Q: What does DFT-LDA give for a (100)-oriented surface of Mn₂CaGe₂ (I4/mmm) (5.9 Å thin film) (remark: doubtful: it includes the strain energy of another functional's geometry)?
A: The surface energy γ is 1.74 J/m2.

Task: estimate the PET-OMAD-S+D3(BJ) (machine-learned potential) result for a (110)-oriented surface of chalcopyrite zinc tin arsenide (4.1 Å thin film).
Answer: surface energy γ 0.79 J/m2

Q: What does GGA-PBE give for a (110)-oriented surface of Heusler SnMnNi₂ (6.3 Å thin film) (remark: doubtful: it includes the strain energy of another functional's geometry)?
A: The surface energy γ is 1.38 J/m2.

Task: estimate the r²SCAN result for a (0001)-oriented surface of TaGeSi (P3₂12) (11.1 Å thin film) (remark: doubtful: it includes the strain energy of another functional's geometry).
Answer: surface energy γ 2.16 J/m2

Q: What does GGA-PBE give for a (101)-oriented surface of TlCu₂Se₂ (I4/mmm) (11.0 Å thin film) (remark: doubtful: it includes the strain energy of another functional's geometry)?
A: The surface energy γ is 0.33 J/m2.

Q: What does PET-MAD-S 1.6 (machine-learned potential) give for a (100)-oriented surface of SnPb₂Se₃ (Immm) (10.7 Å thin film)?
A: The surface energy γ is 0.46 J/m2.

Q: What does Stillinger-Weber (force field) give for a (112̄0)-oriented surface of ZnCdSeTe (R3m) (8.8 Å thin film)?
A: The surface energy γ is 0.75 J/m2.

Q: What does PET-MAD-S 1.6+D3(BJ) (machine-learned potential) give for a (112̄0)-oriented surface of GaIn₃N₄ (R3m) (5.2 Å thin film)?
A: The surface energy γ is 1.70 J/m2.

Task: estimate the GGA-PBEsol result for the (10-10) surface of HfZr2N3 (P-3m1) (8.3 Å film).
Answer: surface energy γ 2.83 J/m2

Task: estimate the GGA-PBE result for a (110)-oriented surface of FeCo (Pm3̄m) (4.0 Å thin film) (remark: doubtful: it includes the strain energy of another functional's geometry).
Answer: surface energy γ 2.26 J/m2

Q: What does EAM (force field) give for the (001) surface of Cu (Fm-3m) (14.5 Å film)?
A: The surface energy γ is 1.35 J/m2.
In the lab, Cu (Fm-3m) shows a mean surface energy of 1.73 J/m² (at high temperature, in vacuum or inert gas, zero creep).

Q: What does GGA-PBE give for a (112̄0)-oriented surface of ZnMgO₂ (P3m1) (8.2 Å thin film)?
A: The surface energy γ is 1.10 J/m2.

Task: estimate the GGA-PBEsol result for a (100)-oriented surface of Ir₂RuSi₆ (I4/mmm) (7.9 Å thin film).
Answer: surface energy γ 1.46 J/m2

Task: estimate the GGA-PBE result for the (010) surface of HfZrH4 (C2/m) (5.3 Å film).
Answer: surface energy γ 1.82 J/m2

Task: estimate the r²SCAN result for a (0001)-oriented surface of hexagonal niobium disilicide (8.8 Å thin film).
Answer: surface energy γ 2.38 J/m2

Q: What does GGA-PBEsol give for the (010) surface of Sb4S3Te3 (Cm) (8.2 Å film)?
A: The surface energy γ is 0.26 J/m2.

Task: estimate the r²SCAN result for the (100) surface of TiSi (Cmmm) (9.0 Å film).
Answer: surface energy γ 1.66 J/m2

Task: estimate the PW91 result for a (112̄0)-oriented surface of ZnCd₂Te₃ (P3m1) (9.2 Å thin film) (remark: doubtful: it includes the strain energy of another functional's geometry).
Answer: surface energy γ 0.19 J/m2

Q: What does r²SCAN give for a (100)-oriented surface of RuWN (P4/nmm) (7.1 Å thin film) (remark: doubtful: it includes the strain energy of another functional's geometry)?
A: The surface energy γ is 2.80 J/m2.

Task: estimate the PET-OMat-S (machine-learned potential) result for a (110)-oriented surface of AlCo₂Ta (P4/mmm) (9.8 Å thin film).
Answer: surface energy γ 2.25 J/m2

Q: What does WC give for a (001)-oriented surface of Ti₃CN₂ (Immm) (18.0 Å thin film) (remark: doubtful: it includes the strain energy of another functional's geometry)?
A: The surface energy γ is 3.02 J/m2.

Task: estimate the EAM (force field) result for a (111)-oriented surface of AuPt₃ (Pm3̄m) (6.9 Å thin film).
Answer: surface energy γ 1.68 J/m2

Q: What does GGA-PBEsol give for a (010)-oriented surface of nickel monophosphide (Pbca) (10.3 Å thin film)?
A: The surface energy γ is 1.09 J/m2.

Q: What does RPBE+D3 give for the (100) surface of CaBe2Ge2 (P4/nmm) (5.9 Å film) (remark: doubtful: it includes the strain energy of another functional's geometry)?
A: The surface energy γ is 1.14 J/m2.

Task: estimate the PET-OMAD-S (machine-learned potential) result for a (010)-oriented surface of Al₃GaIn₂P₃As₃ (Cm) (12.1 Å thin film).
Answer: surface energy γ 0.76 J/m2

Task: estimate the SevenNet-0 (machine-learned potential) result for a (001)-oriented surface of Sn₄Pt (Ccce) (6.4 Å thin film).
Answer: surface energy γ 0.35 J/m2

Task: estimate the GGA-PBEsol result for a (100)-oriented surface of TiWO₄ (Imm2) (4.0 Å thin film).
Answer: surface energy γ 0.62 J/m2

Task: estimate the RPBE result for a (112̄0)-oriented surface of AlIn₂P₂As (P3m1) (4.1 Å thin film) (remark: doubtful: it includes the strain energy of another functional's geometry).
Answer: surface energy γ 0.37 J/m2

Task: estimate the GGA-PBEsol result for the (100) surface of IrPtSi2 (Pmn21) (7.1 Å film).
Answer: surface energy γ 2.18 J/m2

Task: estimate the r²SCAN result for a (112̄0)-oriented surface of ζ-Nb₄C₃ (4.7 Å thin film).
Answer: surface energy γ 3.18 J/m2

Task: estimate the GGA-PBE result for the (100) surface of NbNiAl2 (I-4m2) (7.6 Å film).
Answer: surface energy γ 1.81 J/m2

Q: What does GGA-PBE give for a (112̄0)-oriented surface of TiTaCAl (R3m) (6.1 Å thin film)?
A: The surface energy γ is 2.53 J/m2.